DFT results

Formula  Symmetry  System  Theory  Remark  Result
Pt₄Ni₃Sn  I4/mmm  (100) slab, 3.9 Å thick  DFT (PBEsol)  -  γ_surf 2.08 J/m2
Sc₃GaAl₂N₆  P-3m1  -  hybrid DFT (HSE06)  -  theoretical max. energy gap near E_F 2.115 eV; theoretical ε(lowest unoccupied) − ε(highest occupied) 2.115 eV
BaZrPd₂Sb₂  P-3m1  (10-10) slab, 11.8 Å thick  hybrid DFT (HSE06)  -  electronic density of states near the Fermi level (within about 0.2 eV) 0.184 states/eV per atom
InGa₄As₅  I-4m2  neutral point defect Vac_As (site 2 of 3), 30-atom supercell, referenced to the pure elements  hybrid DFT (HSE06)  doubtful: it includes the strain energy of another functional's geometry  energy of formation 3.68 eV
TiTaW  P3m1  (11-20) slab, 11.3 Å thick  r2SCAN+D3(BJ)  -  theoretical energy gap 0.00 eV
cubic K₃Bi  Fm-3m  neutral point defect Cuᵢ, cell size N_atoms = 32  r2SCAN+rVV10  doubtful: the moment doesn't fit the electron count, so bands are partly filled on this k-mesh  M_tot per cell 0.500 μB; largest single-site spin moment (m_max) 0.039 μB
LaGaAl₃  I4mm  (100) slab, 8.5 Å thick  DFT (PBEsol)  -  γ_surf 1.07 J/m2
Ir2S3  Pbcn  (010) surface, 9.0 Å film  DFT (PBEsol)  -  vacuum work function 5.30 eV